DFT-r2SCAN predicts that FeGdSi (P4/nmm) has a principal component of the electric field gradient at the silicon site of 0.07 ×10²¹ V/m² and a (V$_{xx}$ − V$_{yy}$)/V$_{zz}$ at the Si site of 0.00.